* Ba2PtCuAl4 in Amm2: r2SCAN K0 54 GPa
* cobalt iridium silicide Co3Ir2Si5 in C2/m, uniaxially strained by -1.6% along [100]: r2SCAN density of states N(E) averaged over approximately EF ± 0.2 eV 0.466 states/eV per atom, total energy per atom referenced to zero strain 1.741 meV atom⁻¹, stress along the uniaxial loading direction (positive for tension) -2.841 GPa